DFT results

r2SCAN gives CoNiSi4 (P4/mmm) a wavelength of the reflectance dip of 720 nm and a reflectance at the dip minimum of 26 %.
r2SCAN predicts that intermetallic La₂AuAl₇ (#99) has a wavelength of the reflectance dip of 480 nm and a reflectance at the dip minimum of 57 %.
r2SCAN gives Hf6AlBi2 (P-62m) a wavelength of the reflectance dip of 450 nm and a reflectance at the dip minimum of 39 %.
r2SCAN predicts that TiIrPtAl (I-4m2) has a wavelength of the reflectance dip of 690 nm and a reflectance at the dip minimum of 49 %.
r2SCAN predicts that VNiAl2 (P4/mmm) has a wavelength of the reflectance dip of 620 nm and a reflectance at the dip minimum of 45 %.
r2SCAN gives intermetallic V₂Co₉Ni (#123) a wavelength of the reflectance dip of 500 nm and a reflectance at the dip minimum of 61 %.
r2SCAN predicts that YRhC₂ (yttrium rhodium carbide) (#38) has a wavelength of the reflectance dip of 420 nm and a reflectance at the dip minimum of 34 %.
r2SCAN gives Y4CTe2S (P2/m) a wavelength of the reflectance dip of 460 nm and a reflectance at the dip minimum of 26 %.
r2SCAN gives Zr₂Se₃ (zirconium selenide) (#12) a wavelength of the reflectance dip of 540 nm and a reflectance at the dip minimum of 21 %.
r2SCAN predicts that RuSb (ruthenium antimonide) (#62) has a wavelength of the reflectance dip of 460 nm and a reflectance at the dip minimum of 38 %.
r2SCAN predicts that Ba2MgAu6Al (R-3m) has a wavelength of the reflectance dip of 580 nm and a reflectance at the dip minimum of 56 %.
r2SCAN gives intermetallic YRhGa₃ (#221) a wavelength of the reflectance dip of 660 nm and a reflectance at the dip minimum of 48 %.